low-density a-InGaZnO4 model with ρ = 4.75 g·cm⁻³, O atom (bonded to 2 In and 1 Ga; 3.26 Å from the defect) at an O vacancy holding one H (charge -1; as H on metal; the missing O was bonded to 3 In; nearest metals In at 1.6 Å, In at 1.9 Å, In at 2.1 Å, Zn at 3.0 Å and Zn at 3.3 Å) / r²SCAN (remark: such values missed their lab check; a learned potential made the glass; it may ionize in a larger cell; metals trap two of the electrons, and in HSE06 such forms are almost never as stable as charge +1) / quadrupole coupling C_Q of ¹⁷O 2.98 MHz / field-gradient asymmetry η 0.64